First-principles data

We ran DFT (r2SCAN) on a Ge dangling bond (backed by three Ge) with added F near the interface of nitrided GeO2 on Ge(001) (distance from interface 1 into the Ge: 0.9 Å) (remark: one site in one model; shallow levels aren't counted; a lower structure may be missing) and found that its charge state stable for all Fermi levels in the Ge band gap is 0.00 e.